Simulation summary

Task: estimate the r²SCAN+rVV10 result for the reaction O-H* + HfBr4 → O-HfBr3* + HBr (first ligand exchange) on hydroxylated m-HfO₂(-111) (2.3 terminal OH nm⁻², 2.3 bridging OH nm⁻²) (1.31 nm² cell) (remark: other bonds change too).
Answer: Hf-O internuclear distance across the new bond in the optimized product structure 1.99 Å

Q: What does r²SCAN+rVV10 give for the reaction O-H* + HfCp(OMe)3 → O-Hf(C5H5)(OMe)2* + MeOH (HfCp(OMe)3 = (cyclopentadienyl)trimethoxohafnium) on methylated amorphous SiO₂ as a model for SiOCH, with 2.8 Si–CH₃ nm⁻² and 1.4 OH nm⁻² (1.45 nm² cell) (remark: one patch of a glass that a learned potential made; the slab may have a lower form)?
A: The length of the Hf-O bond created by the reaction, measured in the product is 1.97 Å.

Q: What does r²SCAN+rVV10 give for the reaction O-H* + Hf(NMe2)4 → O-Hf(NMe2)3* + HNMe2 (Hf(NMe2)4 = tetrakis(dimethylamido)hafnium) on a-TiO₂ slab with 4.1 surface OH per nm² (1.46 nm² cell) (remark: one patch of a glass that a learned potential made)?
A: The length of the Hf-O bond created by the reaction, measured in the product is 2.00 Å.

Task: estimate the r²SCAN+rVV10 result for the reaction O-H* + HfCp(OMe)3 → O-Hf(C5H5)(OMe)2* + MeOH (HfCp(OMe)3 = (cyclopentadienyl)trimethoxohafnium) on a-Ta₂O₅ slab with 4.7 surface OH per nm² (1.27 nm² cell) (remark: one patch of a glass that a learned potential made; the slab has a lower form).
Answer: length of the Hf-O bond created by the reaction, measured in the product 1.95 Å

Q: What does r²SCAN+rVV10 give for the reaction HfI4 → HfI3* + I* on a-Al₂O₃ slab with 7.2 surface OH per nm² (1.11 nm² cell) (remark: one patch of a glass that a learned potential made; other bonds change too; the slab has a lower form)?
A: The length of the Hf-O bond created by the reaction, measured in the product is 2.28 Å and the length of the I-Al bond created by the reaction, measured in the product is 2.57 Å.

Q: What does r²SCAN+rVV10 give for the reaction O-H* + Hf(NEtMe)4 → O-Hf(NEtMe)3* + HNEtMe (first ligand exchange) on hydroxylated monoclinic ZrO2(001), with 7.5 bridging OH per nm² (1.07 nm² cell)?
A: The post-reaction bond distance R(Hf-O) of the newly formed bond is 1.95 Å.